DFT results

formula	system	functional	remark	electric quadrupole coupling constant C_Q of the O-17 nucleus [MHz]
low-density amorphous InGaZnO$_4$ (4.75 g/cm³)	O atom (bonded to 4 In; 2.64 Å from the defect) at an O vacancy (charge 0; the missing O was bonded to 3 In; nearest metals In at 1.9 Å, In at 2.1 Å, In at 2.4 Å, Ga at 3.3 Å and Ga at 3.6 Å)	HSE06 on r2SCAN geometries	such values missed their lab check; a learned potential made the glass	-3.74